First-principles data

NbW$_2$S$_3$Se$_3$ in P3m1, Sb substituting for Nb, sublattice concentration 1/4 by MS-B86bl (remark: doubtful: it includes the strain energy of another functional's geometry) => substitution energy 4.36 eV
Fe$_3$CoPt$_2$Ni$_6$ in Pm by MACE-MPA-0 (machine-learned potential) => shear modulus (Hill average) 88.08 GPa, Young's modulus (Hill average) 230.1 GPa, highest zone-centre vibration of the computed cell 242.8 cm⁻¹, energy of mixing from FePtNi2 and FeCoNi2 in the Pm structure 2.041 meV/atom, Poisson's ratio (Hill average) 0.306, longitudinal speed of sound in a polycrystal 5.333 km/s
Mo$_2$C in I4/mcm by r2SCAN => density 9.594 g/cm³, mean distance to the nearest neighbour 2.318 Å, lattice constant a 5.252 Å, lattice constant c 5.118 Å, mean distance from Mo to its 4 nearest neighbours 2.318 Å [experiment: Mo2C (phase not stated): density = 8.9 g/cm³ (given as specific gravity)]
Ti$_3$Al in I4/mmm, Zn substituting for Al, sublattice concentration 1/9 by r²SCAN+SOC => substitution energy 0.58 eV
PdTe$_2$ in P$\bar{3}$m1 by HISS => density of states within about 0.4 eV of the Fermi level 0.333 states/eV per atom
HfMoZr$_2$Se$_8$ in C2/m by PBEsol+DMFT => largest lasting moment of a d shell in the paramagnet 1.258 μB, largest instantaneous moment of a d shell 2.138 μB, mass enhancement of the quasiparticles 1.770
Fe$_3$Co$_2$Ga in C2/m by AM05 => density of states within about 0.4 eV of the Fermi level 0.880 states/eV per atom, spin polarisation near the Fermi level -48.83 %, largest spin moment on one atom 2.520 μB
Ca$_2$ZrO$_4$ in Pbam, (010) facet, 4.9-Å-thick slab by HSE06 => computed smallest direct gap 4.664 eV